## Sn2Ge3Si7 [Cm, monoclinic], Al substitutional on Ge (Al_Ge) (next to 2 Ge and 2 Si), 1 out of 9
r2SCAN results
substitution energy: 0.4 eV

## Nb3Ba4O10 [I4/mmm, tetragonal], neutral vacancy on the Ba sublattice (V_Ba) (12-fold site), 34-atom cell, chemical potentials of the pure elements
r2SCAN results
defect formation enthalpy ΔHf: 2.9 eV

## In3FeSc3Ge2 [P-62m, hexagonal]
PBEsol+DMFT results
largest screened d-shell local moment in the paramagnetic phase: 0.555 μ_B
largest unscreened (instantaneous) d-shell local moment: 1.816 μ_B
effective mass enhancement: 1.230

## Zr2TaSe6 [R-3]
rVV10 results
stiffness matrix element C44: 13.07 GPa
Poisson's ratio (Voigt–Reuss–Hill average): 0.238

## GaSb, film, in (100) orientation,, thickness ≈ 14 Å
HSE06 results
calculated band gap: 0.0 eV

## AgScSrSeTe2 [Cmcm, orthorhombic], neutral Ag-on-Se antisite (Ag_Se), periodic cell with 36 atoms
SCAN+rVV10 results
calculated largest spacing between adjacent energy levels near the Fermi level: 1.049 eV
calculated HOMO-LUMO energy gap ΔEHL: 0.000 eV

## LiBi [P4/mmm]
optB86b-vdW results
remark: doubtful: it includes the strain energy of another functional's geometry
E_f: -0.4 eV per atom

## LaMn6Sn4Ge2 [P6/mmm], (10-11) surface, 8.1 Å film
PBEsol results
net magnetization: 1.1 μ_B/atom

## CuPt-ordered GaP0.5As0.5 (11-20), thickness t = 7.8 Å
LDA results
surface formation energy: 0.9 J/m^2

## Bi2Zn2Ba [I4/mmm, tetragonal]
HSE06 results
DOS within ~0.4 eV of EF: 0.203 states/eV per atom

## TeO2 [C2/c, monoclinic], Bi substitutional on Te (Bi_Te), 1 out of 8
TASK results
calculated largest spacing between adjacent energy levels near the Fermi level: 3.696 eV
calculated HOMO-LUMO energy gap ΔEHL: 0.000 eV
experiment: undoped TeO2 (amorphous): optical gap 3.79 eV (UV optical absorption)

## Co4FeMn5 [P4/mmm, tetragonal]
PET-OMat-S (machine-learned potential) results
volume per atom: 11 Å3/atom

## Mo3TaSe7Te [Cm, monoclinic], neutral vacancy on the Mo sublattice (V_Mo) (next to 5 Se and 1 Te), periodic cell with 24 atoms
rev-vdW-DF2 results
DOS within ~0.4 eV of EF: 0.465 states/eV per atom

## HfTeSe4 [P2/m, monoclinic], atomically thin sheet, 1L nanosheet
LAK results
remark: doubtful: it includes the strain energy of another functional's geometry
E_f: -0.6 eV per atom

## Pt3RuLa2As4 [P-4m2, tetragonal], neutral vacancy on the Pt sublattice (V_Pt) (5-fold site), periodic cell with 30 atoms
vdW-DF-cx results
DOS within ~0.4 eV of EF: 0.584 states/eV per atom

## ordered Sc0.125Ga0.125Al0.75N [Pm, monoclinic], neutral Ga-on-Al antisite (Ga_Al) (site 2 of 6), periodic cell with 32 atoms
HSE06 results
calculated largest spacing between adjacent energy levels near the Fermi level: 4.827 eV
calculated HOMO-LUMO energy gap ΔEHL: 4.827 eV

## Ag5CuSn2 [Fmm2], neutral Ag vacancy (site 2 of 5), 32-atom cell
AM05 results
DOS within ~0.4 eV of EF: 0.289 states/eV per atom

## MgHgZn2S4 [R3m], (11-20) surface, 5.9 Å film
LDA results
ionization energy: 6.2 eV

## PbGeI4 [C2/m, monoclinic], Al substitutional on Pb (Al_Pb), with 16.7% aluminum
DD-RSH-CAM results
calculated largest spacing between adjacent energy levels near the Fermi level: 1.408 eV
calculated HOMO-LUMO energy gap ΔEHL: 1.090 eV
M_tot per cell: 1 μ_B
maximum local spin moment: 0.419 μ_B

## Ti3TaCoAl5 [P4mm], neutral Co-on-Ti antisite (site 3 of 3), 40-atom cell
r2SCAN results
DOS within ~0.4 eV of EF: 0.571 states/eV per atom
spin polarization near EF: 1.24 %
maximum local spin moment: 1.790 μ_B

## PtRh4Ta5 (110) [P4/mmm, tetragonal], thickness t = 4.0 Å
LDA results
remark: doubtful: it includes the strain energy of another functional's geometry
surface formation energy: 3.2 J/m^2

## ZrPd6Ga [P4/mmm], In substituting for Pd (next to 2 Ga, 8 Pd and 2 Zr), 1 in 24
BEEF-vdW results
DOS within ~0.4 eV of EF: 0.205 states/eV per atom

## Sc2PbHfO6 [R3], neutral Hf-on-Pb antisite, 40-atom cell
M05 results
calculated largest spacing between adjacent energy levels near the Fermi level: 3.894 eV
calculated HOMO-LUMO energy gap ΔEHL: 1.364 eV

## MoW6 (001) [Fmmm, orthorhombic], thickness t = 15.6 Å
EAM (force field) results
surface formation energy: 2.6 J/m^2